crystal & symmetry & theory & magnetization M [μ_B/atom] \\
\hline
Nb$_{2}$CCl$_{2}$ MXene & P$\bar{3}$m1, trigonal & r2SCAN+rVV10 & 0.0 \\